Q: What does optB88-vdW give for MoNb₂Se₂Te₄ (space group #156)?
A: The density of electronic states g(E) within roughly 0.4 eV on either side of the Fermi level is 0.640 states/eV per atom.

Q: What does LDA give for V_Pd⁰ (site 3 of 4) in HfPd₉Sn₂ (space group #123) (24-atom cell)?
A: The density of electronic states g(E) within roughly 0.4 eV on either side of the Fermi level is 0.274 states/eV per atom.

Q: What does r2SCAN+SOC give for vanadium on the Ta site (site 1 of 4) in Ta₁₅W (space group #221) (1 in 30)?
A: The density of electronic states g(E) within roughly 0.4 eV on either side of the Fermi level is 1.249 states/eV per atom.

Q: What does PBEsol give for V_O⁰ (site 1 of 2) in FeO₆Sn₂Zn (space group #146) (40-atom cell)?
A: The density of electronic states g(E) within roughly 0.4 eV on either side of the Fermi level is 0.360 states/eV per atom, the spin polarisation of the electronic states near the Fermi level is -88.52 %, the total spin magnetic moment of the cell is 16.15 μB and the largest local magnetic moment (spin contribution) is 3.508 μB.

Task: estimate the LDA result for an ultrathin sheet of CCuN₂ (space group #63) (2 layers) (remark: doubtful).
Answer: density of electronic states g(E) within roughly 0.4 eV on either side of the Fermi level 0.238 states/eV per atom

Q: What does r2SCAN+SOC give for ordered Hf₁.₅Ti₀.₅Pd (space group #99)?
A: The density of electronic states g(E) within roughly 0.4 eV on either side of the Fermi level is 0.658 states/eV per atom.

Task: estimate the r2SCAN result for V_Zr⁰ in Ga₃PtZr₂ (space group #194) (36-atom cell).
Answer: density of electronic states g(E) within roughly 0.4 eV on either side of the Fermi level 0.658 states/eV per atom

Task: estimate the PBEsol result for a neutral N-on-Cr antisite in Cr2RhN (space group P-6m2) (36-atom cell).
Answer: density of electronic states g(E) within roughly 0.4 eV on either side of the Fermi level 0.866 states/eV per atom

Task: estimate the HSE06 result for V_Sr⁰ in PRuSr (space group #129) (24-atom cell).
Answer: density of electronic states g(E) within roughly 0.4 eV on either side of the Fermi level 0.406 states/eV per atom

Task: estimate the AM05 result for C₃HfTi₂ (space group #139).
Answer: density of electronic states g(E) within roughly 0.4 eV on either side of the Fermi level 0.158 states/eV per atom

Task: estimate the PBEsol result for Zn_Ag (next to 4 Ag and 8 Au) in Ag₃Au₂ (space group #139) (1 in 15).
Answer: density of electronic states g(E) within roughly 0.4 eV on either side of the Fermi level 0.245 states/eV per atom

Q: What does HSE06 give for Ta_Hf (15-fold site) in AlHf₃N (space group #63) (1 in 18)?
A: The density of electronic states g(E) within roughly 0.4 eV on either side of the Fermi level is 0.356 states/eV per atom.

Task: estimate the r2SCAN result for Al₄Co₃Rh (space group #123).
Answer: density of electronic states g(E) within roughly 0.4 eV on either side of the Fermi level 0.424 states/eV per atom

Task: estimate the r2SCAN result for Mn₂PdPtTe₈ (space group #12).
Answer: density of electronic states g(E) within roughly 0.4 eV on either side of the Fermi level 0.430 states/eV per atom, spin polarisation of the electronic states near the Fermi level 8.92 % and largest local magnetic moment (spin contribution) 3.363 μB

Task: estimate the HSE06 result for As₃Ni₄SnSr₂ (space group #115).
Answer: density of electronic states g(E) within roughly 0.4 eV on either side of the Fermi level 0.433 states/eV per atom

Task: estimate the PBEsol result for RuTa₂W (space group #225) (remark: doubtful).
Answer: density of electronic states g(E) within roughly 0.4 eV on either side of the Fermi level 0.466 states/eV per atom